Simulation summary

a-In–Ga–Zn–O with cation ratio In:Ga:Zn = 2:3:1, O atom (bonded to 2 In, 1 Ga and 1 Zn; 3.47 Å from the defect) at interstitial H (charge +1; as a hydroxyl; nearest metals In at 2.7 Å, In at 2.8 Å, In at 2.9 Å, In at 2.9 Å and In at 3.0 Å) by r2SCAN meta-GGA (remark: not checked against measurements; a learned potential made the glass; without the cell's charged background, about 0.2 eV higher per unit of positive charge; with the core hole its sign may differ) → initial-state O 1s core-level binding energy shift relative to the O average in the defect-free film 0.04 eV, ΔEB(O 1s, initial state) with respect to the same site in the defect-free cell 0.10 eV
InGaZnO4 quenched into the amorphous state at 270 K ps⁻¹, O atom (bonded to 1 In and 3 Zn; 3.92 Å from the defect) at an O vacancy (charge 0; the missing O was bonded to 1 In and 3 Zn; nearest metals In at 1.4 Å, Zn at 1.7 Å, Zn at 2.1 Å, Zn at 2.4 Å and Ga at 3.7 Å) by r2SCAN meta-GGA (remark: not checked against measurements; a learned potential made the glass; with the core hole its sign may differ) → initial-state O 1s core-level binding energy shift relative to the O average in the defect-free film -0.16 eV, ΔEB(O 1s, initial state) with respect to the same site in the defect-free cell 0.17 eV
amorphous ternary oxide containing gallium and zinc in a mole ratio of 5 to 1, O atom (bonded to 2 Ga and 1 Zn; 2.79 Å from the defect) at interstitial H (charge +1; as a hydroxyl; nearest metals Ga at 2.5 Å, Zn at 2.6 Å, Ga at 2.8 Å, Ga at 3.4 Å and Zn at 3.5 Å) by r2SCAN meta-GGA (remark: not checked against measurements; a learned potential made the glass; includes a lasting rearrangement of the glass; without the cell's charged background, about 0.2 eV higher per unit of positive charge; with the core hole its sign may differ) → initial-state O 1s core-level binding energy shift relative to the O average in the defect-free film 0.20 eV, ΔEB(O 1s, initial state) with respect to the same site in the defect-free cell 0.27 eV
amorphous ternary oxide containing indium and zinc in a mole ratio of 1 to 3, O atom (bonded to 4 Zn; 3.04 Å from the defect) at interstitial H (charge -1; as H on metal; nearest metals Zn at 1.6 Å, Zn at 1.7 Å, Zn at 2.6 Å, Zn at 2.6 Å and Zn at 2.8 Å) by r2SCAN meta-GGA (remark: not checked against measurements; a learned potential made the glass; usually not the lowest form at this charge; includes a lasting rearrangement of the glass; without the cell's charged background, about 0.2 eV higher per unit of positive charge; with the core hole its sign may differ) → initial-state O 1s core-level binding energy shift relative to the O average in the defect-free film -0.12 eV, ΔEB(O 1s, initial state) with respect to the same site in the defect-free cell -0.07 eV
amorphous ternary oxide containing indium and zinc in a mole ratio of 1 to 1, O atom (bonded to 4 In; 2.48 Å from the defect) at an O vacancy holding two H (charge +2; as one H on metal and a hydroxyl; the missing O was bonded to 4 In; nearest metals In at 1.9 Å, In at 2.2 Å, In at 2.3 Å, In at 2.3 Å and Zn at 3.5 Å) by r2SCAN meta-GGA (remark: not checked against measurements; a learned potential made the glass; without the cell's charged background, about 0.2 eV higher per unit of positive charge; with the core hole its sign may differ) → initial-state O 1s core-level binding energy shift relative to the O average in the defect-free film 0.43 eV, ΔEB(O 1s, initial state) with respect to the same site in the defect-free cell 0.27 eV
amorphous In-Ga-Zn oxide (In:Ga:Zn = 1:3:2), O atom (bonded to 2 Ga and 2 Zn; 2.93 Å from the defect) at an O vacancy holding one H (charge +1; as H on metal; the missing O was bonded to 1 In, 1 Ga and 2 Zn; nearest metals Ga at 1.7 Å, Zn at 2.1 Å, Zn at 2.3 Å, In at 2.8 Å and Ga at 3.5 Å) by r2SCAN meta-GGA (remark: not checked against measurements; a learned potential made the glass; without the cell's charged background, about 0.2 eV higher per unit of positive charge; with the core hole its sign may differ) → initial-state O 1s core-level binding energy shift relative to the O average in the defect-free film 0.95 eV, ΔEB(O 1s, initial state) with respect to the same site in the defect-free cell 0.01 eV
a-In–Ga–Zn–O with cation ratio In:Ga:Zn = 4:1:1, O atom (bonded to 4 In; 2.78 Å from the defect) at an O vacancy holding one H (charge -1; as H on metal; the missing O was bonded to 3 In and 1 Ga; nearest metals In at 2.2 Å, In at 2.2 Å, Ga at 2.6 Å, In at 2.9 Å and In at 3.0 Å) by r2SCAN meta-GGA (remark: not checked against measurements; a learned potential made the glass; metals trap two of the electrons, and in HSE06 such forms are almost never as stable as charge +1; includes a lasting rearrangement of the glass; without the cell's charged background, about 0.2 eV higher per unit of positive charge; with the core hole its sign may differ) → initial-state O 1s core-level binding energy shift relative to the O average in the defect-free film 0.03 eV, ΔEB(O 1s, initial state) with respect to the same site in the defect-free cell 0.00 eV
a-In–Ga–Zn–O with cation ratio In:Ga:Zn = 2:2:1, O atom (bonded to 2 In and 2 Ga; 3.97 Å from the defect) at interstitial H (charge +1; as a hydroxyl; nearest metals Ga at 2.4 Å, In at 2.5 Å, Zn at 2.8 Å, Ga at 2.9 Å and In at 3.4 Å) by r2SCAN meta-GGA (remark: not checked against measurements; a learned potential made the glass; without the cell's charged background, about 0.2 eV higher per unit of positive charge; with the core hole its sign may differ) → initial-state O 1s core-level binding energy shift relative to the O average in the defect-free film 0.20 eV, ΔEB(O 1s, initial state) with respect to the same site in the defect-free cell 0.10 eV